Calculated properties

AlIn₃Sb₂As₂ [C2] was studied in r²SCAN (remark: without LO-TO splitting), where its highest Γ-point phonon frequency equals 331 cm-1.

Co2B [I4/mcm] (+1.6% biaxial strain in the (001) plane) was studied in HSE06 (remark: without LO-TO splitting), where its highest Γ-point phonon frequency equals 925 cm-1.

Mo₅Ti₂Ta [I4/mmm] was studied in r²SCAN (remark: without LO-TO splitting), where its highest Γ-point phonon frequency equals 294 cm-1.

Al₂Se₂Te [I4₁md] (under uniaxial strain of -4.5% in the [100] direction) was studied in PBEsol (remark: without LO-TO splitting), where its highest Γ-point phonon frequency equals 434 cm-1.

InB₄N₅ [Imm2] was studied in PBEsol (remark: without LO-TO splitting), where its highest Γ-point phonon frequency equals 1114 cm-1.

ZrNiO₃ [R3̄] (+1% (101̄0) biaxial strain) was studied in MACE-MPA-0 (machine-learned potential) (remark: without LO-TO splitting), where its highest Γ-point phonon frequency equals 614 cm-1.

Within vdW-DF2, AlIn₃P₃Sb [Pmm2] (remark: without LO-TO splitting) is found to have a highest Γ-point phonon frequency of 347 cm-1.

TiRuNiAl [F-43m] was studied in LDA (remark: without LO-TO splitting), where its highest Γ-point phonon frequency equals 333 cm-1.